Computed values

Calculations on polar o-Hf$_{0.5}$Zr$_{0.5}$O$_{2}$ with 3.12% of the cations replaced by Ba and 1.56% of the O sites left vacant as compensation (0% biaxially strained (001) film, disorder represented by a single Zr$_{16}$Hf$_{15}$BaO$_{63}$ SQS, concerted polarization flip, polar and spacer layers exchanging roles) with LDA (remark: the same calculation in r2SCAN+rVV10 missed its lab check; real films switch at far lower fields) yield an intrinsic E$_{c}$ from the steepest slope of the path (forward) of 11.6 MV/cm and an E$_{c}$,int from the path's maximum slope, backward direction of 9.6 MV/cm.
With HSE06, we obtain for Mg on Sc's site next to interstitial H in cubic Sc2O3 (space group Ia-3) (in its lowest form at each charge) (remark: the pair may not be bound; its two charges lie on unlike sites or axes; not checked against measurements) a trap level E$_{t}$ − E$_{v}$ (0/2-) of 4.17 eV, a pressure coefficient of ε(0/-2) − E$_{V}$ of 10 meV/GPa and a ∂(E$_{CBM}$ − ε(0/-2))/∂P of -2 meV/GPa.